When an isolated sheet of TiBi (P4/nmm) (1-layer slab) is calculated with SCAN+rVV10, the cleavage energy is 0.46 J/m2.
When the (11-20) surface of Ca2LaZn2Ga2 (R-3m) (4.4 Å film) is calculated with r2SCAN+D3(BJ) (remark: doubtful: it includes the strain energy of another functional's geometry), the E_surf is 1.07 J/m2.
When Ta4Ru3Al (P4/mmm) is calculated with HSE06, the calculated band gap E_g is 0.00 eV.
We ran HISS+SOC on the Tl2HgSnTe4 (100) surface (I-42m) (thickness t = 8.4 Å) (remark: doubtful: it includes the strain energy of another functional's geometry) and found that its E_surf is 0.13 J/m2.